MoO₂Br₂* on the Si-terminated hexagonal MoSi₂(10-11) surface by rev-vdW-DF2 -> minimum bond length from adsorbed-species molybdenum to surface silicon 2.54 angstrom, shortest adsorbate-surface Mo-Mo bond length 2.86 angstrom, minimum bond length from adsorbed-species bromine to surface silicon 2.32 angstrom, minimum bond length from adsorbed-species oxygen to surface silicon 1.69 angstrom, minimum bond length from adsorbed-species oxygen to surface molybdenum 2.15 angstrom, longest molybdenum-bromine bond length in the adsorbate 2.88 angstrom
Mo(N(CH₃)₂)/Mo₅Si₃(110) (Si-terminated) by rev-vdW-DF2 -> minimum bond length from adsorbed-species molybdenum to surface silicon 2.39 angstrom, shortest adsorbate-surface Mo-Mo bond length 3.07 angstrom, d(Mo–N) in the adsorbate 1.93 angstrom, longest carbon-nitrogen bond length in the adsorbate 1.46 angstrom
MoOCl₂/Mo₃Si(110) (Si-terminated) by rev-vdW-DF2 (remark: some starts fell apart, so it may be short-lived) -> minimum bond length from adsorbed-species molybdenum to surface silicon 2.43 angstrom, shortest adsorbate-surface Mo-Mo bond length 2.79 angstrom, minimum bond length from adsorbed-species chlorine to surface molybdenum 2.53 angstrom, minimum bond length from adsorbed-species oxygen to surface silicon 1.73 angstrom, minimum bond length from adsorbed-species oxygen to surface molybdenum 2.13 angstrom, longest molybdenum-chlorine bond length in the adsorbate 2.60 angstrom